| crystal | symmetry | case | method | result |
|---|---|---|---|---|
| rhombohedral BaTiO3(10-10) surface | - | - | r2SCAN | surface energy σ 1.00 J m-2 |
| AcMg | Pm-3m | - | anisotropic Eliashberg theory in PBEsol, with spin-orbit coupling | anisotropic Eliashberg Tc with SOC 1.1 K |
| SrRh5As2 | Immm | - | r2SCAN | compression modulus 154 GPa |
| LuNiO3 | Pnma | gap: own, wavelength: 365, period: 100, width: 30, height: 150 | r2SCAN, with independent particles | n (film, λ = 365 nm) 1.80; extinction coefficient k of the film at 365 nm 0.90 |
| Ti2AlC MAX phase | - | - | PBEsol | E_form -0.75 eV atom⁻¹ |
| Zn5Se4S | I-4 | temperature: 900, carriers: holes, doping: 19 | r2SCAN | AMSET hole mobility along the second-best axis at 900 K 7 cm2/V·s; Fröhlich scattering fraction for holes in the impurity-free crystal at 900 K 95 %; intrinsic hole–polar-phonon scattering rate at 900 K 254.2 per ps; hole mobility at p = 10¹⁹ cm⁻³ and 900 K (AMSET) 7 cm2/V·s; electrical conductivity σ computed with AMSET for 10¹⁹ cm⁻³ hole doping at 900 K 11 S/cm; (S²σ)_max for hole doping along the highest-PF axis (AMSET, T = 900 K) 15.9 μW/(cm K²) |
| SrIn2O4 | Pnma | - | r2SCAN | lattice thermal conductivity along the a axis at room temperature from the Boltzmann transport equation with r2SCAN 5.62 W m-1 K-1; lattice thermal conductivity along the b axis at room temperature (BTE, r2SCAN) 10.52 W m-1 K-1; lattice thermal conductivity along the c axis at room temperature (BTE, r2SCAN) 5.20 W m-1 K-1; cutoff MFP giving half of the total lattice thermal conductivity at room temperature by the BTE with the r2SCAN meta-GGA 33.8 nm; isotopically pure average lattice thermal conductivity at room temperature (r2SCAN, BTE) 7.14 W m-1 K-1; four-phonon contribution to the total scattering rate of heat-carrying phonons at room temperature (BTE, r2SCAN) 4.4 % |
| Cu2ZnSnTe3Se | Cm | - | r2SCAN | r2SCAN electron-phonon coupling constant λ at a doping of 0.05 holes per atom 0.118; logarithmic average phonon frequency ω_log at 0.05 holes per atom in r2SCAN 9.1 meV; Tc (anisotropic, r2SCAN, 0.05 holes/atom) 0.0 K; r2SCAN superconducting transition temperature at a doping of 0.05 holes per atom 0.0 K |
| Pd2GaTe | Pmmn | - | r2SCAN+rVV10, with independent particles | extinction coefficient k of the film at 365 nm 2.33; n (film, λ = 365 nm) 2.11 |
| BiPtSe | P213 | - | r2SCAN | calculated density 11.66 g/cm^3; energy relative to competing phases -22 meV/atom; atomization energy per atom 3.89 eV atom⁻¹; total DOS at the Fermi energy 0.47 per eV per atom |
| Sc2BiSe | R-3m | - | Ziman's formula (on r2SCAN's electron-phonon coupling, with PBEsol's spin-orbit correction) | d ln ρe-ph/dT at room temperature (r2SCAN, SOC-corrected where applicable) 0.359 % per K |
| RuGa2 | Fddd | temperature: 300, grain: 20, mass of: Ga, mass: 16.0 | Boltzmann equation in the hybrid HSE06, with Ga's mass set to 16 | average κL at room temperature (HSE06 BTE, one element's mass modified) 13.56 W m-1 K-1; maximum directional κ_lat at room temperature from the phonon BTE with HSE06 force constants and an artificial mass for one element 17.40 W m-1 K-1; smallest principal value of the HSE06 BTE lattice thermal conductivity tensor at room temperature with the mass of one element artificially altered 11.47 W m-1 K-1; κph along the most conductive direction divided by κph along the least conductive at room temperature (Peierls–Boltzmann equation, HSE06, one element's mass artificially changed) 1.52; average isotopically pure lattice thermal conductivity at room temperature (BTE, HSE06, atomic mass of one element changed) 14.04 W m-1 K-1; average fractional linewidth Γ/ω at room temperature from the HSE06 phonon BTE with a fictitious mass for one atomic species 1.42 % |